DFT results

Li3MgW2Pd18 [I4mm] | HSE | calculated band gap E_g: 0.00 eV
(001) Cu2 Sn4 Sr3 surface [C2/m], slab thickness = 9.1 Å | vdW-DF-cx | calculated band gap E_g: 0.00 eV
InAuCuBi [P3m1] | r2SCAN+SOC | calculated band gap E_g: 0.00 eV
NiIn2 [Fddd], (010) surface, 11.7 Å film | r²SCAN | calculated band gap E_g: 0.00 eV
(100) Ga1 Mn1 V1 surface [I4mm], slab thickness = 11.8 Å | GGA-PBEsol (remark: doubtful) | calculated band gap E_g: 0.00 eV
(11-20) Al1 Ge2 In1 Sr1 surface [P3m1], slab thickness = 6.5 Å | HSE12s (remark: doubtful: the gap is so narrow that the bands may be crossed or inverted) | calculated band gap E_g: 0.12 eV
Ag1 La2 Sn2 [P4/mbm] | GGA-PBEsol | calculated band gap E_g: 0.00 eV
B2NAs [C2], sheet, 1 layer | HSE06@PBE | calculated band gap E_g: 2.15 eV